Calculated properties

gaseous IrCl3, name: iridium trichloride; ωB97X-D3(BJ); shortest Ir-Cl distance (center to ligand): 2.178 Å; longest Ir-Cl distance (center to ligand): 2.183 Å; smallest Cl-Ir-Cl angle: 103 degrees; largest Cl-Ir-Cl angle: 154 degrees